DFT results

Task: estimate the RPBE//rev-vdW-DF2 result for Ir(CH<sub>2</sub>CHCH<sub>2</sub>)<sub>3</sub>(ads) on CH<sub>2</sub>CHCH<sub>2</sub>-precovered Ir(111) with a CH<sub>2</sub>CHCH<sub>2</sub> areal density of 1.9 × 10^14 cm⁻² (lateral cell area: 1.61 nm²) (remark: the same calculation in rev-vdW-DF2 missed its lab check on clean surfaces; it binds differently on the clean surface).
Answer: ΔΔE_ads vs. clean surface (positive = weaker binding) 1.14 eV

Q: What does r²SCAN+rVV10//rev-vdW-DF2 give for H-precovered Mo(110) (10.7 H per nm²) with adsorbed MoOCl<sub>3</sub> (lateral cell area: 1.12 nm²) (remark: the same calculation in rev-vdW-DF2 missed its lab check on clean surfaces; it may split as it lands; an adsorbed state may be short-lived)?
A: The ΔΔE_ads vs. clean surface (positive = weaker binding) is 1.08 eV.